Simulation summary

monoclinic S3 Se2 Sn4 Te3 in Pm, -3.6% axial strain in the [010] direction | PBE+D3(BJ) | density of states within about 0.4 eV of the Fermi level 0.322 states/eV per atom | energy relative to the unstrained cell 6.648 meV/atom | uniaxial stress, positive in tension -1.745 GPa
hexagonal La1 Mn3 Si2 in P6/mmm, alternating spin-up and spin-down (0001) planes | PBEsol | density of states within about 0.4 eV of the Fermi level 1.038 states/eV per atom | largest spin moment on one atom 1.781 μB | energy relative to the ferromagnetic start 53.03 meV per Mn atom